Computed values

formula & symmetry & case & method & remark & result \\
\hline
quartz-type GeO$_{2}$ & - & N–P complex (N$_\text{O}$–P$_\text{Ge}$), energetically preferred configuration in each charge state & DD-r2SCAN & not checked against measurements & V$_{rel}$ (q = 0) -8.2 Å3; dE_f/dε for biaxial strain in the (001) plane, tension positive, q = 0 20 meV/%; lowest slope of formation energy vs. tensile strain among defect orientations, uniaxial stress along [100], charge 0 -6 meV/%; maximum ∂E$_{form}$/∂ε over orientations, uniaxial tension along [100] with lateral relaxation, charge state 0 21 meV/% \\
monoclinic HfO2 & P21/c & La on Hf's site next to interstitial Cu, in its lowest form at each charge & HSE06 & not checked against measurements & V$_{rel}$ (q = 0) 18.0 Å3; dE_f/dε for biaxial strain in the (001) plane, tension positive, q = 0 -378 meV/%; strain coefficient of the formation energy for uniaxial stress along [100], tension positive, charge state q = 0 -117 meV/% \\
cubic Y2O3 & Ia-3 & Ge on Y's site next to Hf on Y's site, in its lowest form at each charge & r2SCAN & not checked against measurements & relaxation volume ΔV$_{rel}$ of the -1 charge state, Fermi energy at the valence band edge 0.1 Å3; charge-state -1 relaxation volume, Fermi level pinned to the conduction band edge -4.3 Å3 \\
CaF$_{2}$ & Fm$\bar{3}$m & Sn–vacancy complex (Sn$_\text{Ca}$–V$_\text{Ca}$), lowest-energy state along the hop path & r2SCAN & a rival form or path lies close; not checked against measurements & V$_{rel}$ (q = 0) 1.4 Å3 \\